{"compound": "trigonal ZnO (zinc oxide)", "space_group": "P3m1", "system": "(0001) in-plane biaxial strain of +3.6%", "method": "GGA-PBEsol", "onset of strong absorption (10 per μm) [eV]": 2.405, "reflectance at 589 nm [%]": 14.43, "refractive index at 589 nm": 2.129, "extinction coefficient at 589 nm": 0.401, "refractive index at 193 nm": 2.005, "extinction coefficient at 193 nm": 0.724, "experimental value": "unstrained ZnO (wurtzite, P63mc): refractive index 2 (300 K)"}
{"compound": "monoclinic CaPbP₂O₈", "space_group": "C2/c", "method": "HSE", "onset of strong absorption (10 per μm) [eV]": 3.904, "reflectance at 589 nm [%]": 9.607, "refractive index at 589 nm": 1.898, "extinction coefficient at 589 nm": 0.000, "refractive index at 193 nm": 1.769, "extinction coefficient at 193 nm": 0.376}
{"compound": "orthorhombic GaNbF₈ (gallium niobium fluoride)", "space_group": "Amm2", "system": "lattice fixed to that of InNbF₈", "method": "DD-RSH-CAM", "onset of strong absorption (10 per μm) [eV]": 9.893, "reflectance at 589 nm [%]": 3.646, "refractive index at 589 nm": 1.472, "extinction coefficient at 589 nm": 0.000, "refractive index at 193 nm": 1.543, "extinction coefficient at 193 nm": 0.000}
{"compound": "rhombohedral ScSiO", "space_group": "R3̄m", "system": "lattice fixed to that of YSiO", "method": "PBE0-1/3", "onset of strong absorption (10 per μm) [eV]": 2.629, "reflectance at 589 nm [%]": 30.35, "refractive index at 589 nm": 3.453, "extinction coefficient at 589 nm": 0.002, "refractive index at 193 nm": 1.633, "extinction coefficient at 193 nm": 2.100}
{"compound": "Zn5SeTe4", "space_group": "I-4", "method": "GGA-PBEsol", "onset of strong absorption (10 per μm) [eV]": 2.430, "reflectance at 589 nm [%]": 31.42, "refractive index at 589 nm": 3.533, "extinction coefficient at 589 nm": 0.240, "refractive index at 193 nm": 1.345, "extinction coefficient at 193 nm": 2.490}
{"compound": "cubic CaGeSe₂", "space_group": "Fd3̄m", "method": "DD-PBE0", "onset of strong absorption (10 per μm) [eV]": 2.702, "reflectance at 589 nm [%]": 32.38, "refractive index at 589 nm": 3.640, "extinction coefficient at 589 nm": 0.005, "refractive index at 193 nm": 0.588, "extinction coefficient at 193 nm": 2.562}
{"compound": "monoclinic Ti₂Pt₂S₃Se₅", "space_group": "Pm", "method": "r2SCAN+rVV10", "onset of strong absorption (10 per μm) [eV]": 1.189, "reflectance at 589 nm [%]": 46.17, "refractive index at 589 nm": 3.679, "refractive index at 193 nm": 1.671, "extinction coefficient at 193 nm": 1.186}
{"compound": "Cs4Au2PBi", "space_group": "Amm2", "method": "DD-RSH-CAM", "onset of strong absorption (10 per μm) [eV]": 2.071, "reflectance at 589 nm [%]": 30.67, "refractive index at 589 nm": 3.388, "extinction coefficient at 589 nm": 0.541, "refractive index at 193 nm": 1.083, "extinction coefficient at 193 nm": 1.159}